{"formula": "COS", "sg": "R3m, rhombohedral", "xc": "r²SCAN+D3(BJ)", "volume [Å3/atom]": 20}
{"formula": "TlInCd2F4Cl2", "sg": "I4mm, tetragonal", "case": "P = 4 GPa", "xc": "LDA", "volume [Å3/atom]": 18}
{"formula": "CsSnCl3", "sg": "I4/mcm, tetragonal", "xc": "MACE-MPA-0 (machine-learned potential)", "lowest zone-centre optic mode frequency (negative when imaginary) [1/cm]": -70.04}
{"formula": "MgTaCu2", "sg": "Pmmm", "xc": "MS-B86bl", "volume [Å3/atom]": 15}